Simulation summary

Formula & System & Theory & Calculated minimum direct energy gap [eV] \\
\hline
zirconium diselenide & 2D form, +1.5% uniaxial strain in its plane, at right angles to a shortest lattice vector & GFN1-xTB (tight binding) & 0.646 \\